When Rb2LaNb2O7Cl (P4/mmm) is calculated with an optimally tuned hybrid (PBE-based, with a spin-orbit correction), the calculated excess of the least direct gap over the band gap, by the optimally tuned hybrid is 0.03 eV.